Simulation summary

Formula; Space group; System; Functional; Result; observed
Rb₂PdF₃Br; Amm2; neutral rubidium monovacancy, 28-atom cell; MS1; "calculated widest band gap in the vicinity of the Fermi level 1.957 eV; calculated E_LUMO − E_HOMO 0.077 eV"; -
Cs₂TlRhCl₆; Fm-3m; substitutional tellurium on the chlorine site, 1 in 24; hybrid DFT (HSE06); "calculated widest band gap in the vicinity of the Fermi level 1.267 eV; calculated E_LUMO − E_HOMO 1.267 eV; net spin magnetic moment per cell 1 μ_B; max. atomic spin moment ms 0.551 μ_B"; -
Tl₂CrFeF₆; I4/mmm; -; MN15; "calculated widest band gap in the vicinity of the Fermi level 4.634 eV; calculated E_LUMO − E_HOMO 4.634 eV; max. atomic spin moment ms 3.763 μ_B"; -
CaMn2NAs; Cmcm; -; r²SCAN0; "calculated widest band gap in the vicinity of the Fermi level 2.478 eV; calculated E_LUMO − E_HOMO 2.478 eV; max. atomic spin moment ms 3.742 μ_B"; -
B4P2AsSb; Pmm2; -; B3LYP+SOC; "calculated widest band gap in the vicinity of the Fermi level 1.956 eV; calculated E_LUMO − E_HOMO 1.956 eV"; -
MgHg4Se5; F222; -; hybrid DFT (HSE06); "calculated widest band gap in the vicinity of the Fermi level 0.391 eV; calculated E_LUMO − E_HOMO 0.391 eV"; -
m-HfO₂; -; substitutional indium on the hafnium site, 1 in 8; hybrid DFT (HSE06); "calculated widest band gap in the vicinity of the Fermi level 4.033 eV; calculated E_LUMO − E_HOMO 1.492 eV; net spin magnetic moment per cell 1 μ_B; max. atomic spin moment ms 0.595 μ_B"; undoped HfO2 (monoclinic, P21/c): band gap = 5.7 eV
La₂C₂N₄O; C2/c; substitutional bromine on the oxygen site, 1 in 6; hybrid DFT (HSE06); "calculated widest band gap in the vicinity of the Fermi level 2.430 eV; calculated E_LUMO − E_HOMO 1.457 eV; net spin magnetic moment per cell 1 μ_B; max. atomic spin moment ms 0.094 μ_B"; -